DFT results

| compound | system | method | remark | core-level Ga 2p3/2 binding energy (from the vacuum level of the adsorbate-free surface, calibrated to one measured line) [eV] |
|---|---|---|---|---|
| GaN(10-10), with one NH2 on each top Ga and one H on each top N | surface Ga atom (bonded to 3 N, and to C of the adsorbate; 1.7 Å below the adsorbate-free surface's top heavy atom) beside reacted CO (turned into CH2NO (with NH2 from the slab, on Ga)), coverage 1.01 per nm² | HSE06 ΔSCF on r2SCAN+rVV10 geometries | its lab check passed, but had no case like this; its calibration, in a metal, may not carry over; other products may be lower | 1121.21 |
| clean (010) surface of β-Ga2O3 | surface Ga atom (bonded to 3 O, and to O of the adsorbate; level with the adsorbate-free surface's top heavy atom) beside the adsorbed product of the step H2O → OH* + H* (H2O dissociates at a bond to H), at a coverage of 0.73/nm² | PBEsol ΔSCF on r2SCAN+rVV10 geometries | its lab check passed, but had no case like this; the surface is metastable, as it has a lower form; its calibration, in a metal, may not carry over; the product may have lower forms | 1123.13 |